Calculated properties

Crystal	Case	Functional	Remark	Log10 of the rate constant of the reaction from the adsorbed state in s⁻¹ (250 °C)
methyl-functionalized amorphous SiO2 (model of SiOCH) with 2.8 Si-CH3/nm² and 1.4 OH/nm²	reaction O-H* + Ru(chd)(CO)3 → O-Ru(CO)3(chd·H)* (Ru(chd)(CO)3 = tricarbonyl(1,3-cyclohexadiene)ruthenium) at a full inhibitor layer of butylphosphonic acid (bound by BuPO3H2 + OH* → PC4H10O3* + H2O; 0.7 per nm²), A = 1.45 nm², P = 10 Pa	transition-state theory on rev-vdW-DF2//r2SCAN+rVV10	not checked against measurements; a higher saddle may lie on the way; an unconfirmed saddle; one patch of a glass that a learned potential made; the slab may have a lower form; with estimated vibrations	-17.2